DFT results

Within r2SCAN+rVV10, Rb₆InAs₃ in P2₁/m, no. 11 is found to have a calculated energy gap of 0.7 eV. LaRh₂IrB in P4/mmm, no. 123 was studied in r²SCAN, where its perceptual lightness L* equals 77, its redness (a*) equals -2, its CIE b* equals 0.00 and its CIELAB chroma C* equals 2. Within r²SCAN, C₁₂H₁₆ClN₅O₂S in P1̄, no. 2 is found to have a bandgap (r2SCAN, SOC not included) of 2.93 eV. Within r²SCAN, ScVP in P4/nmm, no. 129 is found to have a dNN(V–P) of 2.49 Å and a dNN(Sc–P) of 2.68 Å. Within r2SCAN+U+rVV10, MnScCl₆ in C2, no. 5 is found to have a mean atoms-in-molecules (AIM) basin volume for Mn of 9.4 Å3, a mean atoms-in-molecules (AIM) basin volume for Sc of 9.6 Å3 and a mean atoms-in-molecules (AIM) basin volume for Cl of 29.3 Å3. Within r2SCAN+rVV10, Rb2NaZrCl6 in Fm-3m is found to have a dNN(Zr–Cl) of 2.53 Å, a dNN(Na–Cl) of 2.66 Å and a dNN(Rb–Cl) of 3.67 Å. Cu₃Ga in Imm2, no. 44 was studied in r²SCAN, where its ε2 at 3 eV excluding the intraband (Drude) term equals 11 and its ε2 at 5 eV excluding the intraband (Drude) term equals 7.6. KPb(CO₃)₂ in C2/c, no. 15 was studied in r²SCAN, where its electric field gradient (EFG) Vzz at carbon nuclei equals 2.87 ×10²¹ V/m² and its C quadrupolar asymmetry parameter ηQ equals 0.21. Within r2SCAN+U, LiMnF₅ in Pmmn, no. 59 is found to have a me* (DOS) of 5.1 m_0, a conduction band effective density of states Nc at room temperature of 2.9e+20 per cm³, an energy difference from the first conduction band to the next with the same spin of 0.00 eV, an effective mass (holes) of 7.2 m_0, a density-of-states mass md* for holes of 9.1 m_0 and an effective density of states in the valence band at room temperature of 6.9e+20 per cm³. Within r2SCAN+rVV10, KCdBr₂Cl in P2₁/m, no. 11 is found to have an effective mass of holes in the b direction of 3.3 m_0, an effective mass of holes in a direction inclined at 5° to [101̄] of 4.7 m_0 and an effective mass of holes in a direction inclined at 3° to [101] of 14 m_0. Within r2SCAN shifted to the HSE06 gap, RhAsO₄ in I4₁md, no. 109 is found to have an ordinary-ray index of refraction at a wavelength of 589 nm of 2.60 and a real part of the refractive index for E ∥ c at 589 nm of 2.85. EuZn₂Si₂ in I4/mmm, no. 139 was studied in r²SCAN, where its volume magnetization μ0M equals 0.89 T and its spin polarization at the Fermi level equals 40 %. KErMo₂O₈ in Pbcn, no. 60 was studied in r²SCAN, where its occupation n_3p per K atom equals 6.0, its centre of gravity of the occupied K 3p states with respect to the top of the valence band equals -10.85 eV, its occupation n_5d per Er atom equals 1.1, its centre of gravity of the occupied Er 5d states with respect to the top of the valence band equals -3.01 eV, its occupation n_4d per Mo atom equals 3.4 and its centre of gravity of the occupied Mo 4d states with respect to the top of the valence band equals -3.81 eV. Sc₆NiSn₂ in P6̄2m, no. 189 was studied in r²SCAN, where its N(EF) equals 0.66 per eV per atom. Na₃Bi₂MnS₆ in C2/m, no. 12 was studied in r²SCAN, where its Mn quadrupolar coupling magnitude equals 25.0 MHz and its highest NQR transition frequency for Mn equals 7.51 MHz. Within r²SCAN, BaTi₄S₈ in R3̄m, no. 166 is found to have a bulk modulus B of 40.9 GPa.